{"compound": "gas-phase ligand-exchange reaction RuCl4 + SiH2I2 → RuCl3I + SiH2ClI", "method": "ωB97M-V//ωB97X-D3(BJ)", "transmission coefficient κ (Eckart tunneling, highest TS, 100 °C)": 1, "transmission coefficient κ (Eckart tunneling, highest TS, 200 °C)": 1, "transmission coefficient κ (Eckart tunneling, highest TS, 300 °C)": 1, "transmission coefficient κ (Eckart tunneling, highest TS, 400 °C)": 1}
{"compound": "HfN", "space_group": "Fm-3m", "system": "randomly placed Mo atoms on Hf sites, 12.0 defects per 100 lattice sites, i.e. 24% of the Hf sublattice, static lattice, directionally averaged", "method": "r2SCAN + Kubo-Greenwood on PBEsol geometries", "remark": "the true value may be far higher, owing to localization; functionals differ widely on it", "electrical resistivity in the T → 0 limit [micro-ohm cm]": 325, "specific residual resistivity of the defects ρ0/c [μΩ cm per % of sites]": 27}
{"compound": "Al/Cu-terminated η2-CuAl(001) slab (axes b < c < a) with adsorbed CH3O", "system": "simulation cell of 1.23 nm² in the surface plane", "method": "optB88-vdW//rev-vdW-DF2", "remark": "not checked against measurements; the surface itself rearranges; at best metastable in rev-vdW-DF2; may be far too high, as forms that rebuild the surface were set aside", "adsorbate formation energy, averaged over all adsorbates at 8.1/nm², with respect to CH4(g), H2O(g) and H2(g) [eV]": -0.38}
{"compound": "HfO2", "system": "recoiling O atom, monoclinic baddeleyite, a < b < c, β = 99°, PKA coordinated by 3 Hf, 192-atom supercell at 0 K, recoil direction about 3° from [010] and 40° from the direction to a bonded neighbor, impact parameter 1.2 Å to the O atom 2.5 Å ahead, single trajectory at a PKA energy of 22.6 eV", "method": "r2SCAN molecular dynamics", "potential energy increase ΔU with respect to the ideal lattice after 27.69 fs [eV]": 15.69, "potential energy increase ΔU with respect to the ideal lattice after 41.2 fs [eV]": 13.88, "potential energy increase ΔU with respect to the ideal lattice after 63.52 fs [eV]": 15.36, "potential energy increase ΔU with respect to the ideal lattice after 95.12 fs [eV]": 13.74, "potential energy increase ΔU with respect to the ideal lattice after 138.59 fs [eV]": 13.42, "potential energy increase ΔU with respect to the ideal lattice after 209.28 fs [eV]": 11.91}
{"compound": "an extra Ni atom in fluorosilicate glass (SiOF) with 7% F", "system": "mean over cells' lowest sites", "method": "HSE06 on r2SCAN geometries", "remark": "not checked against measurements; the glass is a bond-switching model", "double donor level (+2/+1) above Ev [eV]": 2.32, "transition level (+1/−1) above Ev [eV]": 5.35}
{"compound": "borosilicate glass with four B to 15 Si (modelled as Si30B8O72)", "system": "one NH3 molecule, at one cell's bottleneck, in a ring of 7 Si, 1 B and 8 O atoms, centred 2.19 Å from the nearest atom of the undisturbed glass, closest contact H to O 2.04 Å", "method": "r2SCAN+rVV10", "remark": "the glass is a bond-switching model; a lower path may be missing", "jump distance [Å]": 4.6, "max. net displacement of a matrix atom in the diffusion jump [Å]": 0.5, "activation energy for that single hop out of the shallower well (coarser computational settings) [eV]": 0.70, "ΔE‡ for that one hop from the deeper to the shallower site (coarser settings) [eV]": 1.29}
{"compound": "monoclinic ZrO2", "space_group": "P21/c", "system": "(Ca_Zr–H_i) defect complex, charge 0, spin 1/2, about C1 symmetry, nucleus: H with 1 O at 0.98 Å, 1 Ca at 2.21 Å and 1 Zr at 2.45 Å, part of the defect, 3.01 Å from the atom with the most spin", "method": "r2SCAN on HSE06 geometries", "remark": "this charge is never the stable one", "¹H Fermi contact coupling [MHz]": -0.69, "¹H anisotropic hyperfine constant b (A∥ = a + 2b) [MHz]": 1.94, "spin density integrated over the atom's Voronoi cell [electrons]": 0.000}
{"compound": "free-standing (-111) slab of monoclinic (P21/c) ZrO2 with 6 cation layers", "system": "clean surfaces, 2 Ga substituting for Zr and 1 O vacancy per 44 Å² cell, dopants in the subsurface (second) cation layer", "method": "one-shot HSE06 on r2SCAN+rVV10 orbitals and geometries", "remark": "not checked against measurements", "E_sol(Ga) per Ga, β-Ga2O3 absorbed, monoclinic ZrO2 expelled [eV per Ga]": 1.013}
{"compound": "amorphous Al2O3 between TaN(001) electrodes with 4.8 more O per nm²", "system": "O atom (bonded to 3 Al at 1.80 to 1.82 Å; 5.2 Å from the defect's centre; 3.8 Å into the amorphous Al2O3 from the electrode's outer plane) at an O vacancy (2.0 Å into the amorphous Al2O3 from the electrode's outer plane) in a stack", "method": "r2SCAN ΔSCF", "remark": "atoms' shifts narrowly missed their lab check; one small model of the interface; the stack has a lower, rebuilt form; includes a wider rearrangement of the stack", "XPS binding-energy shift of O 1s from the same atom's defect-free value [eV]": 0.05}
{"compound": "the transition state of the gas-phase silylation Ti(N(CH3)2)2Cl2 + Si2H6 → Ti(N(CH3)2)2(SiH3)Cl + SiH3Cl", "system": "singlet path", "method": "ωB97X-D3(BJ)", "unsigned imaginary frequency νi [1/cm]": 150, "Ti–Si distance for the extra bond between the two reactants [Å]": 2.89, "Mayer bond order for the additional inter-reactant Ti-Si bond": 0.24, "N–Si distance for the extra bond between the two reactants [Å]": 2.65, "Mayer bond order for the additional inter-reactant N-Si bond": 0.15, "sum of Hirshfeld charges on the atoms of the first reactant [e]": 0.11}
{"compound": "fivefold-coordinated site on GaF3(01-12)", "system": "ligand transfer F* + NbCl5 → Cl* + NbFCl4, which hands Cl to a top Ga atom (originally bonded to 5 F), lateral cell area of 2.01 nm²", "method": "RPBE//r2SCAN+rVV10", "remark": "not checked against measurements", "adsorption energy of the unreacted molecule (negative = exothermic) [eV]": -0.20}
{"compound": "clean Mo(110) surface after addition of 1.2 S/nm²", "system": "recoil ejection of S from the surface, topmost S, bonded to 4 Mo atoms of the slab, initial velocity along the outward normal, 0.84 nm² supercell, T = 0 K", "method": "RPBE on r2SCAN geometries", "remark": "the same calculation in r2SCAN missed its lab check on differences between elements' cohesive energies", "neutral S removal energy at frozen geometry [eV]": 5.76}